First-principles data

With PBEsol+DMFT, we obtain for langasite-type Ba3Fe3Si2TaO14 (remark: not the ground state) a maximum dynamically screened moment of a d shell in the paramagnetic state of 4.688 μ_B and a max. d-shell μ_inst of 4.717 μ_B.
With PBEsol+DMFT, we obtain for TiIrCo4 [F-43m] a maximum dynamically screened moment of a d shell in the paramagnetic state of 0.610 μ_B and a max. d-shell μ_inst of 1.606 μ_B.
With PBEsol+DMFT, we obtain for nickel replacing manganese in magnesium manganese oxide Mg3MnO4 [Cmmm, #65] (1 out of 8) a maximum dynamically screened moment of a d shell in the paramagnetic state of 4.836 μ_B and a max. d-shell μ_inst of 4.851 μ_B.
Calculations on a (001) film of RuIr3Co (about 10 Å thick (on the ordered crystal's own axes), with Ni for the outermost Ir) with PBEsol+DMFT yield a maximum dynamically screened moment of a d shell in the paramagnetic state of 0.557 μ_B, a max. d-shell μ_inst of 1.667 μ_B and a m*/m_band of 1.596.